{"formula": "a-Zr₁₄.₇Ti₈.₈Ta₆.₈Lu₂.₃O₆₇.₄", "xc": "r²SCAN+rVV10", "remark": "a learned potential made the glass", "harmonic heat capacity (100 K) [J/(g K)]": 0.162, "harmonic heat capacity (150 K) [J/(g K)]": 0.253, "harmonic heat capacity (200 K) [J/(g K)]": 0.324, "harmonic heat capacity (250 K) [J/(g K)]": 0.377, "harmonic heat capacity (300 K) [J/(g K)]": 0.416, "harmonic heat capacity (400 K) [J/(g K)]": 0.466}